Calculated properties

r2SCAN+rVV10 gives the etch step F2(g) → F (on a further Si and a further Si) + F (on its neighbour Si), with the surface's Si-Si parted (the first reaction of F2 near the Ge-Si dimer bond of (*Si)2(*SiF)GeF; Ge in place of the reacting Si atom) on Si(100)-(2×1), with one F on each dimer atom (1.18 nm² cell) (remark: not checked against measurements) an adsorption energy before reaction (negative if bound) of -0.22 eV and a reaction energy (from the separated reactants to the product) of -5.92 eV. CCSD(T)//ωB97X-D3(BJ) predicts that the gas-phase reaction e + TaOI₂ → TaI₂ + O⁺ + 2e (remark: not checked against measurements; a large triples correction; a ground state's spin is unsure) has a thermochemical threshold energy at 0 K of 21.71 eV. DLPNO-CCSD(T)/CBS//B3LYP-D4 plus ωB97M-V/SMD solvation predicts that the scission of the Si-N bond of SiF₃-NHSiH₃ (a Si3N4 model cluster) by HF₂⁻ in aqueous solution (with 3 extra explicit water molecules and 1 M etchant, via an associative route other than the lowest route identified) (remark: this method missed its lab check; the vibrations don't confirm a saddle; ωB97M-V's Si-N barriers are far below those from measured etch rates) has a Gibbs energy barrier at 25 °C (largest rise from the reactants or any minimum reached first) of 26.6 kJ/mol. r2SCAN-D4//PBE0-D3(BJ) gives the gas-phase reaction TiCp(NMe2)3 + SiH4 → TiCpH(NMe2)2 + SiH3(NMe2) (remark: not checked against measurements; a lower saddle may have been missed) an activation enthalpy at 298 K (one step, from separated reactants) of 81.2 kJ/mol. r2SCAN with half a core hole predicts that an O atom (neighbours Ga at 1.88 Å (which has 5 O), Ga at 1.89 Å (4 O), In at 2.17 Å (5 O)) in amorphous In-Ga oxide (In:Ga = 1:1) (defect-free, quenched sample 1, 1 eV broadening, energy scale calibrated to ZnO's measured peak) (remark: not checked against measurements; a learned potential made the glass) has a peak cross-section of the O K-edge absorption (1st of 5 peaks) of 1.08 Mb, a peak cross-section of the O K-edge absorption (2nd of 5 peaks) of 0.98 Mb, a peak cross-section of the O K-edge absorption (3rd of 5 peaks) of 0.91 Mb, a peak cross-section of the O K-edge absorption (4th of 5 peaks) of 0.57 Mb and a peak cross-section of the O K-edge absorption (5th of 5 peaks) of 0.53 Mb. r2SCAN on r2SCAN+rVV10 geometries gives a freestanding ZnO thin film with (0001) orientation and 4 cation layers derived from the wurtzite structure (P63mc) (2×2 cell, with 1 × (O²⁻ added on the positive face and O²⁻ taken off on the negative face) per 36 Å² cell) (remark: not checked against measurements; rough, as the bare film leaves this phase) an energy change from the bare film (per pair of charges put on the faces, negative if favorable) of 1.462 eV. r2SCAN-D4//ωB97X-D3(BJ) gives the gas-phase dissociative ionization e⁻ + SbEt3 → SbEt2 + C2H5⁺ + 2 e⁻ (remark: not checked against measurements) a thermochemical threshold energy at 0 K of 10.41 eV. r2SCAN+rVV10//rev-vdW-DF2 gives OOH(ads) → OH(ads) + O(ads) on the Ir(111) surface (remark: not checked against measurements) a reaction energy (each species adsorbed separately) of -2.83 eV. r2SCAN gives nickel replacing aluminum in sapphire (Al₂O₃) (global-minimum configuration found for each charge state) (remark: not checked against measurements) a transition level above valence band (0/-1) of 1.89 eV, a pressure coefficient of the transition level's height above the valence band (0/-1) of 19 meV/GPa and a pressure coefficient of the transition level's depth below the conduction band (0/-1) of 31 meV/GPa. r2SCAN-D4//PBE0-D3(BJ) gives the gas-phase reaction SiHMe3 + H2O → SiHMe2(OH) + CH4 a reaction enthalpy at 298 K of -102.1 kJ/mol. ωB97M-V//ωB97X-D3(BJ) predicts that the gas-phase dissociation TaCl4(dmae) → TaCl4 + dmae (dmae: 2-dimethylaminoethoxo) (remark: not checked against measurements) has a bond dissociation energy at 0 K of 4.89 eV. r2SCAN gives a Zn atom (neighbours O at 1.91 and 1.92 Å; nearest metal Ga at 2.66 Å; 2.25 Å from the defect) with the most spin in its sphere at an O vacancy holding one H (charge 0; as H on metal; the missing O was bonded to 2 Ga and 2 Zn; nearest metals Zn at 1.9 Å, Ga at 2.1 Å, Ga at 2.1 Å, Zn at 2.3 Å and Zn at 3.2 Å) in Ga-Zn-O in the amorphous phase (Ga:Zn at. ratio 1:1) (remark: not checked against measurements; a learned potential made the glass; the isotropic part lacks core polarization; this form is never the stable one in HSE06) an isotropic ⁶⁷Zn hyperfine coupling of 424 MHz, a principal ⁶⁷Zn hyperfine value (smallest in size) of 410 MHz, a principal ⁶⁷Zn hyperfine value (middle in size) of 415 MHz and a principal ⁶⁷Zn hyperfine value (largest in size) of 447 MHz.